When the recoil ejection of W from the surface of clean W(110) + 3.5 H/nm² (W launched straight out along the surface normal, E_recoil = 11.21 eV, 10×W-W + 1×W-H bonds, 1.06 Å under the highest atom, A = 0.85 nm², T = 0 K, one run) is calculated with r²SCAN molecular dynamics, the kinetic energy of the W along the normal (at 16.19 fs) is 9.96 eV, the kinetic energy of the W along the normal (at 31.59 fs) is 8.45 eV, the kinetic energy of the W along the normal (at 49.19 fs) is 6.69 eV, the kinetic energy of the W along the normal (at 68.99 fs) is 4.83 eV, the kinetic energy of the W along the normal (at 94.83 fs) is 3.21 eV and the kinetic energy of the W along the normal (at 124.83 fs) is 2.06 eV.